Computed values

- Ga2Te3 in I41md: HSE06 with spin–orbit coupling σ/τ at zero doping and T = 900 K 0.0011 ×10¹⁸ per Ω m s
- hexagonal In2Sr in P6_3/mmc: HSE06 with spin–orbit coupling undoped electrical conductivity over relaxation time along the a axis at 300 K 68 ×10¹⁸ per Ω m s, undoped electrical conductivity over relaxation time along the a axis at 600 K 71 ×10¹⁸ per Ω m s, undoped electrical conductivity over relaxation time along the a axis at 900 K 77 ×10¹⁸ per Ω m s, intrinsic c-axis conductivity per unit relaxation time (σc/τ) at T = 300 K 27 ×10¹⁸ per Ω m s, intrinsic c-axis conductivity per unit relaxation time (σc/τ) at T = 600 K 30 ×10¹⁸ per Ω m s, intrinsic c-axis conductivity per unit relaxation time (σc/τ) at T = 900 K 34 ×10¹⁸ per Ω m s
- SnS2 in R-3m: r2SCAN with spin–orbit coupling σ/τ at zero doping and T = 900 K 0.00078 ×10¹⁸ per Ω m s
- tetragonal AlCuGeTe4 in I-4: HSE06 with spin–orbit coupling undoped electrical conductivity over relaxation time along the a axis at 300 K 1.6e-05 ×10¹⁸ per Ω m s, undoped electrical conductivity over relaxation time along the a axis at 600 K 0.010 ×10¹⁸ per Ω m s, undoped electrical conductivity over relaxation time along the a axis at 900 K 0.13 ×10¹⁸ per Ω m s, intrinsic c-axis conductivity per unit relaxation time (σc/τ) at T = 300 K 1.4e-05 ×10¹⁸ per Ω m s, intrinsic c-axis conductivity per unit relaxation time (σc/τ) at T = 600 K 0.011 ×10¹⁸ per Ω m s, intrinsic c-axis conductivity per unit relaxation time (σc/τ) at T = 900 K 0.14 ×10¹⁸ per Ω m s
- hexagonal Ni3MgB2 in P6_422: r2SCAN with spin–orbit coupling (remark: The undoped crystal's own electrons and holes change the coefficient by 10 μV/K or more up to 10²¹ per cm³ at 300 K, up to 10²¹ at 600 K and up to 10²¹ at 900 K, and the second set's often at heavier doping and lower temperature too. Those values hang on the overlap, and on giving electrons and holes the same relaxation time. r2SCAN can close a real gap) σ/τ at zero doping and T = 300 K 66 ×10¹⁸ per Ω m s, σ/τ at zero doping and T = 600 K 77 ×10¹⁸ per Ω m s, σ/τ at zero doping and T = 900 K 88 ×10¹⁸ per Ω m s
- orthorhombic YPS in Pnma: r2SCAN with spin–orbit coupling (remark: The undoped crystal's own electrons and holes change the coefficient by 10 μV/K or more up to 10¹⁹ per cm³ at 600 K and up to 10²⁰ at 900 K, and the second set's often at heavier doping and lower temperature too. Those values, of which some even have their sign reversed, hang on the gap, and on giving electrons and holes the same relaxation time. r2SCAN usually makes a gap too narrow. HSE06 gives these bands a gap of 0.89 eV) σ/τ at zero doping and T = 300 K 0.00024 ×10¹⁸ per Ω m s, σ/τ at zero doping and T = 600 K 0.095 ×10¹⁸ per Ω m s, σ/τ at zero doping and T = 900 K 0.85 ×10¹⁸ per Ω m s
- hexagonal GaMgLa in P-62m: HSE06 with spin–orbit coupling undoped electrical conductivity over relaxation time along the a axis at 300 K 13 ×10¹⁸ per Ω m s, undoped electrical conductivity over relaxation time along the a axis at 600 K 16 ×10¹⁸ per Ω m s, undoped electrical conductivity over relaxation time along the a axis at 900 K 21 ×10¹⁸ per Ω m s, intrinsic c-axis conductivity per unit relaxation time (σc/τ) at T = 300 K 38 ×10¹⁸ per Ω m s, intrinsic c-axis conductivity per unit relaxation time (σc/τ) at T = 600 K 47 ×10¹⁸ per Ω m s, intrinsic c-axis conductivity per unit relaxation time (σc/τ) at T = 900 K 58 ×10¹⁸ per Ω m s
- SrAgSF in P4/nmm: r2SCAN with spin–orbit coupling σ/τ at zero doping and T = 900 K 0.00024 ×10¹⁸ per Ω m s